melt-quenched amorphous Si–Zr–Ca–B–O (19.4 at.% Si, 6.5 at.% Zr, 5.4 at.% Ca, 4.7 at.% B and 64.1 at.% O)
functional: r2SCAN with HSE06's shift
remark: a learned potential made the glass
theoretical Tauc gap: 5.973 eV
refractive index at 633 nm: 1.626

melt-quenched amorphous Al–Hf–Sr–Si–O–N (11.8 at.% Al, 11 at.% Hf, 11 at.% Sr, 6.9 at.% Si, 47.9 at.% O and 11.2 at.% N)
functional: r2SCAN with HSE06's shift
remark: a learned potential made the glass
theoretical Tauc gap: 4.302 eV
refractive index at 633 nm: 1.872

melt-quenched amorphous GeAsTe (atomic ratio Ge:As:Te = 10:13:77)
functional: r2SCAN with HSE06's shift
remark: a learned potential made the glass; this method failed a lab check: Tauc gap, between like materials
theoretical Tauc gap: 0.622 eV

melt-quenched amorphous Si–Zn–O (28.1 at.% Si, 7.9 at.% Zn and 64 at.% O)
functional: r2SCAN with HSE06's shift
remark: a learned potential made the glass
theoretical Tauc gap: 5.053 eV
refractive index at 633 nm: 1.522

melt-quenched amorphous GaSbTe (atomic ratio Ga:Sb:Te = 8:18:74)
functional: r2SCAN with HSE06's shift
remark: a learned potential made the glass; this method failed a lab check: Tauc gap, between like materials
theoretical Tauc gap: 0.549 eV

melt-quenched amorphous Sc–Al–Hf–Sr–O–N (11.9 at.% Sc, 10.7 at.% Al, 10.7 at.% Hf, 9.4 at.% Sr, 43 at.% O and 14.3 at.% N)
functional: r2SCAN with HSE06's shift
remark: a learned potential made the glass
theoretical Tauc gap: 3.976 eV
refractive index at 633 nm: 2.065

melt-quenched amorphous GeAsSe (atomic ratio Ge:As:Se = 11:19:70)
functional: r2SCAN with HSE06's shift
remark: a learned potential made the glass; this method failed a lab check: Tauc gap, between like materials
theoretical Tauc gap: 1.711 eV

amorphous Ge34As20Se46
functional: r2SCAN with HSE06's shift
remark: a learned potential made the glass; this method failed a lab check: Tauc gap, between like materials
theoretical Tauc gap: 1.080 eV

melt-quenched amorphous Bi–Ti–Si–O (19.4 at.% Bi, 11 at.% Ti, 6.2 at.% Si and 63.4 at.% O)
functional: r2SCAN with HSE06's shift
remark: a learned potential made the glass
theoretical Tauc gap: 3.762 eV
refractive index at 633 nm: 2.252

melt-quenched amorphous Al–Hf–O–N (21.7 at.% Al, 17.7 at.% Hf, 46.1 at.% O and 14.6 at.% N)
functional: r2SCAN with HSE06's shift
remark: a learned potential made the glass
theoretical Tauc gap: 4.117 eV
refractive index at 633 nm: 2.044

amorphous Nb80Ti20 oxide
functional: r2SCAN with HSE06's shift
remark: a learned potential made the glass
theoretical Tauc gap: 4.109 eV

melt-quenched amorphous B–Mg–O–N (25.1 at.% B, 21.4 at.% Mg, 42.2 at.% O and 11.2 at.% N)
functional: r2SCAN with HSE06's shift
remark: a learned potential made the glass
theoretical Tauc gap: 5.672 eV
refractive index at 633 nm: 1.666

amorphous Si71B13Al8Sr8 oxynitride with 62% N
functional: r2SCAN with HSE06's shift
remark: a learned potential made the glass
theoretical Tauc gap: 4.670 eV
refractive index at 633 nm: 1.836

melt-quenched amorphous Hf–Y–Al–O–N (20.6 at.% Hf, 14.5 at.% Y, 3.1 at.% Al, 50 at.% O and 11.7 at.% N)
functional: r2SCAN with HSE06's shift
remark: a learned potential made the glass
theoretical Tauc gap: 4.162 eV
refractive index at 633 nm: 2.144

melt-quenched amorphous Bi–Te–O (22.2 at.% Bi, 14.8 at.% Te and 63 at.% O)
functional: r2SCAN with HSE06's shift
remark: a learned potential made the glass
theoretical Tauc gap: 3.421 eV
refractive index at 633 nm: 2.317

amorphous Sb33Si25Te31Se11
functional: r2SCAN with HSE06's shift
remark: a learned potential made the glass; this method failed a lab check: Tauc gap, between like materials
theoretical Tauc gap: 0.753 eV

melt-quenched amorphous SiSe (atomic ratio Si:Se = 44:56)
functional: r2SCAN with HSE06's shift
remark: a learned potential made the glass; this method failed a lab check: Tauc gap, between like materials
theoretical Tauc gap: 2.205 eV

melt-quenched amorphous Ta–Te–O (20.6 at.% Ta, 9.3 at.% Te and 70.1 at.% O)
functional: r2SCAN with HSE06's shift
remark: a learned potential made the glass
theoretical Tauc gap: 4.326 eV
refractive index at 633 nm: 2.105

melt-quenched amorphous Ta–Zn–Si–O (18.2 at.% Ta, 10.1 at.% Zn, 5.4 at.% Si and 66.3 at.% O)
functional: r2SCAN with HSE06's shift
remark: a learned potential made the glass
theoretical Tauc gap: 4.764 eV
refractive index at 633 nm: 1.975

melt-quenched amorphous Sn–Al–Si–In–O (10.5 at.% Sn, 9.8 at.% Al, 8.3 at.% Si, 7.6 at.% In and 63.8 at.% O)
functional: r2SCAN with HSE06's shift
remark: a learned potential made the glass
theoretical Tauc gap: 3.317 eV
refractive index at 633 nm: 1.833

melt-quenched amorphous Si–Li–Al–O (20.6 at.% Si, 13.2 at.% Li, 7.4 at.% Al and 58.8 at.% O)
functional: r2SCAN with HSE06's shift
remark: a learned potential made the glass
theoretical Tauc gap: 6.778 eV
refractive index at 633 nm: 1.542

amorphous Ta67Hf23Nb10 oxide
functional: r2SCAN with HSE06's shift
remark: a learned potential made the glass
theoretical Tauc gap: 4.516 eV
refractive index at 633 nm: 2.087

melt-quenched amorphous GeSe (atomic ratio Ge:Se = 31:69)
functional: r2SCAN with HSE06's shift
remark: a learned potential made the glass; this method failed a lab check: Tauc gap, between like materials
theoretical Tauc gap: 1.560 eV

melt-quenched amorphous Si–B–O–N (31.6 at.% Si, 8.9 at.% B, 25 at.% O and 34.5 at.% N)
functional: r2SCAN with HSE06's shift
remark: a learned potential made the glass
theoretical Tauc gap: 4.582 eV
refractive index at 633 nm: 1.777

melt-quenched amorphous Zr–Ti–Al–Lu–O (11.1 at.% Zr, 10 at.% Ti, 8.2 at.% Al, 6.4 at.% Lu and 64.2 at.% O)
functional: r2SCAN with HSE06's shift
remark: a learned potential made the glass
theoretical Tauc gap: 4.374 eV
refractive index at 633 nm: 2.084

melt-quenched amorphous Ge–Ba–Al–Ti–O (21.7 at.% Ge, 8.1 at.% Ba, 4.8 at.% Al, 2.2 at.% Ti and 63.2 at.% O)
functional: r2SCAN with HSE06's shift
remark: a learned potential made the glass
theoretical Tauc gap: 4.800 eV
refractive index at 633 nm: 1.730

melt-quenched amorphous Hf–Nb–O (20.5 at.% Hf, 11 at.% Nb and 68.5 at.% O)
functional: r2SCAN with HSE06's shift
remark: a learned potential made the glass
theoretical Tauc gap: 4.311 eV
refractive index at 633 nm: 2.184

melt-quenched amorphous La–Si–Hf–O–N (25.2 at.% La, 12.4 at.% Si, 3.7 at.% Hf, 36.4 at.% O and 22.3 at.% N)
functional: r2SCAN with HSE06's shift
remark: a learned potential made the glass
theoretical Tauc gap: 3.658 eV
refractive index at 633 nm: 2.172

melt-quenched amorphous Si–B–Al–O–N (17.5 at.% Si, 15.9 at.% B, 6.4 at.% Al, 44 at.% O and 16.3 at.% N)
functional: r2SCAN with HSE06's shift
remark: a learned potential made the glass
theoretical Tauc gap: 5.671 eV
refractive index at 633 nm: 1.635

melt-quenched amorphous Si–Ca–O (26.7 at.% Si, 9.9 at.% Ca and 63.4 at.% O)
functional: r2SCAN with HSE06's shift
remark: a learned potential made the glass
theoretical Tauc gap: 6.544 eV
refractive index at 633 nm: 1.571

melt-quenched amorphous Al–Ti–Si–O (23.9 at.% Al, 7.5 at.% Ti, 6 at.% Si and 62.7 at.% O)
functional: r2SCAN with HSE06's shift
remark: a learned potential made the glass
theoretical Tauc gap: 4.398 eV
refractive index at 633 nm: 1.801

melt-quenched amorphous Si–Zr–Al–O (25.7 at.% Si, 5.1 at.% Zr, 3 at.% Al and 66.2 at.% O)
functional: r2SCAN with HSE06's shift
remark: a learned potential made the glass
theoretical Tauc gap: 6.086 eV
refractive index at 633 nm: 1.562